bare InP(001)(2×4) mixed-dimer surface, neutral O atom on P's site, 2.77 nm² cell; r²SCAN+rVV10; d_mean of the O–host bonds, O in the 3rd atomic layer 2.30 angstrom; ⟨d(O–host)⟩, layer 5 2.29 angstrom; mean length of the O atom's bonds to the host (in the seventh atomic layer) 2.29 Å